DFT results

Calculations on SrLaF4 [P4/mmm, tetragonal] with DFT-r2SCAN yield a net magnetic moment of 0.2 μB per atom.
With DFT-PBE, we obtain for LaBr [Pm-3m, cubic] a density of 6.67 g/cm³, an energy above competing phases of 274 meV/atom, a cohesive energy of 3.90 eV/atom and a states at Fermi level of 0.67 per eV per atom.
Calculations on CoScF6 [C2, monoclinic] with r2SCAN+U yield a computed band gap of 2.6 eV.
With DFT-r2SCAN, we obtain for Cs2Na(BF4)F2 [Pc] a formation energy of -3.1 eV per atom.
Calculations on NaYBe4N4 [I4/mcm, tetragonal] with r2SCAN+rVV10 yield a net magnetic moment of 0.0 μB per atom.
With r2SCAN+rVV10, we obtain for SnCl2 [I-4, tetragonal] a net magnetic moment of 0.0 μB per atom.
Calculations on BeSO4 [I-4] with DFT-PBE yield a net magnetic moment of 0.0 μB per atom.
With r2SCAN+U, we obtain for FeOF [P-6m2, hexagonal] a density of 4.08 g/cm³ and an energy above competing phases of 95 meV/atom. Measurements on FeOF (rutile, P42/mnm) find a density of 4.53 g/cm³ (directly observed density).
Calculations on TlNd(CN)4 [P4/nbm] with DFT-r2SCAN yield a volume of 18 Å³ per atom.
With DFT-r2SCAN, we obtain for YbZr2O5 [Cmcm, orthorhombic] a bulk modulus of 156 GPa.
Calculations on NiPdF6 [R-3] with DFT-r2SCAN yield a computed least direct gap of 1.52 eV.
With r2SCAN+rVV10, we obtain for K2HfCd3As4 [C222, orthorhombic] a density of 5.47 g/cm³, an energy above competing phases of 7 meV/atom and a cohesive energy of 3.08 eV/atom.